DFT results

- (001)-oriented CoPTe surface (P213, #198), film thickness 11.5 Å: r²SCAN ionization potential 4.90 eV
- 4H-AgI, atomically thin sheet, thickness of 4 layers: r²SCAN+D3(BJ) ionization potential 5.94 eV
- SrInAlTe4, (100) thin film, around 12 Å in thickness, indices relative to the ordered structure's axes, outermost Te exchanged for S: GGA-PBEsol ionization potential 5.45 eV
- HfTeSe4 (C2/m, #12), atomically thin sheet, 1 ML: HSE06+D3 ionization potential 5.90 eV
- (010)-oriented GaAl2P2Sb surface (Cm, #8), film thickness 10.0 Å: r²SCAN ionization potential 5.52 eV
- (11-20)-oriented Lu2O2Se surface (P63/mmc, #194), film thickness 7.4 Å: r²SCAN+D3(BJ) ionization potential 5.24 eV
- WMo4S4Se6 (Cm, #8), atomically thin sheet, thickness of 2 layers: r²SCAN+D3(BJ) (remark: doubtful) ionization potential 5.60 eV
- Po3Bi2 (R-3m), sheet, 2 layers: HSE06+D3(BJ) ionization potential 4.92 eV
- PbTe2 (Pnnm), (010) surface, 11.8 Å film: HSE ionization potential 4.39 eV
- (001)-oriented Na2HgF4 surface (C2/m, #12), film thickness 10.2 Å: HSE ionization potential 7.83 eV
- (110)-oriented RaF2 surface (Fm-3m, #225), film thickness 11.2 Å: r²SCAN+D4+SOC ionization potential 6.39 eV
- Pb4SnSeTe4 (R-3m), (11-20) surface, 9.0 Å film: GGA-PBEsol ionization potential 4.64 eV
- Sb2S3 (P-1), sheet, 2 layers: SCAN ionization potential 5.72 eV
- B4P2AsSb (Cm), (010) surface, 6.7 Å film: r²SCAN ionization potential 5.55 eV
- In4Se3S, sheet: GGA-PBEsol (remark: doubtful) ionization potential 6.04 eV
- (100)-oriented SiSn surface (C2, #5), hydrogen-terminated film, 13.2 Å thick: vdW-DF3-opt1 ionization potential 4.80 eV
- CuSO4, atomically thin sheet: HSEsol ionization potential 9.08 eV
- ZrSnS4, neutral S antisite on the Sn site (S_Sn) in a sheet, 36-atom host supercell: HSE (remark: doubtful) ionization potential 7.26 eV
- LiMgCl2Br (P21/m), (001) surface, 9.0 Å film: rVV10 ionization potential 7.73 eV
- (100)-oriented RbAgHgTe2 surface (C2/m, #12), film thickness 13.7 Å: LDA ionization potential 4.12 eV
- RbGdTe4 (P4/nbm), (100) surface, 13.5 Å film: r²SCAN ionization potential 4.67 eV
- (100)-oriented Rb5Cl4I surface (I4/mmm, #139), film thickness 9.6 Å: GGA-PBEsol ionization potential 4.76 eV
- (010)-oriented Ca2PbSnO6 surface (P21/c, #14), film thickness 8.7 Å: HSE ionization potential 7.16 eV
- (010)-oriented Sn3GeSi2 surface (Cm, #8), hydrogen-terminated film, 8.5 Å thick: LDA ionization potential 4.53 eV